Calculated properties

monoclinic LaYSc2Ge2O10 [C2, No. 5] / DFT-r2SCAN / mean nearest-neighbour (NN) distance of lanthanum for a coordination number of 7: 2.567 Å / mean nearest-neighbour (NN) distance of yttrium for a coordination number of 7: 2.429 Å
monoclinic LaY3O6 [Cm, No. 8] / DFT-r2SCAN / mean nearest-neighbour (NN) distance of lanthanum for a coordination number of 7: 2.491 Å / mean nearest-neighbour (NN) distance of yttrium for a coordination number of 7: 2.400 Å